First-principles data

When Mg5HgS2Se2Te2 in No. 1 is calculated with r2SCAN+D4+SOC, the volume is 27.4 Å³ per atom. We ran HSE06+BSE on wurtzite MgSe in No. 186 and found that its refractive index at 589 nm with excitons is 2.400. Experimentally, MgSe (phase not stated) has a refractive index of 2.44 (at 589 nm). We ran GW (G0W0@r2SCAN) on HfVI6 in No. 12 (-0.75% biaxial strain in the (0001) plane) and found that its calculated band gap is 1.99 eV. When TaRuP in F-43m is calculated with r2SCAN, the formation energy is -0.61 eV per atom.